Calculated properties

Calculations on Pt$_5$Gd$_2$Si$_2$ (#123) with HSE06 yield a softest optical mode frequency at q = 0 (negative if unstable) of 71.68 1/cm.

Calculations on URhGa5 (P4/mmm) (+2.4% uniaxial strain along [100]) with PBEsol yield a softest optical mode frequency at q = 0 (negative if unstable) of 95.96 1/cm.

With AM05, we obtain for AlCu$_2$W (#123) a softest optical mode frequency at q = 0 (negative if unstable) of 133.8 1/cm.

With PBEsol, we obtain for Hg$_2$PbZn$_3$S$_6$ (#1) a softest optical mode frequency at q = 0 (negative if unstable) of 31.74 1/cm.

With HSE06, we obtain for PdIrSr (#74) a softest optical mode frequency at q = 0 (negative if unstable) of 90.54 1/cm.

Calculations on Ga6IrTeSe (P-62c) with PET-MAD-S 1.6 (machine-learned potential) yield a softest optical mode frequency at q = 0 (negative if unstable) of 47.72 1/cm.

With PBEsol, we obtain for MgTiH6 (R-3) a softest optical mode frequency at q = 0 (negative if unstable) of -1220 1/cm.

With PET-OMat-S (machine-learned potential), we obtain for Al$_5$IrNb$_2$ (#12) a softest optical mode frequency at q = 0 (negative if unstable) of -78.07 1/cm.

Calculations on IrNa$_4$S$_4$ (#12) with HSE06 (remark: not the ground state) yield a softest optical mode frequency at q = 0 (negative if unstable) of -219.8 1/cm.

With MACE-MPA-0 (machine-learned potential), we obtain for Al$_5$CuRu$_4$ (#123) a softest optical mode frequency at q = 0 (negative if unstable) of 74.47 1/cm.

Calculations on Sc2InSe (R-3m) with PET-OMat-S (machine-learned potential) yield a softest optical mode frequency at q = 0 (negative if unstable) of 96.72 1/cm.

With EAM (force field), we obtain for CuNi$_2$Co$_2$ (#160) a softest optical mode frequency at q = 0 (negative if unstable) of 78.64 1/cm.